Calculated properties

TiPdNiSi in F-43m by BLYP => DOS within ~0.2 eV of EF 0.625 states/eV per atom, mean carrier speed at the Fermi energy 3.234 10⁵ m/s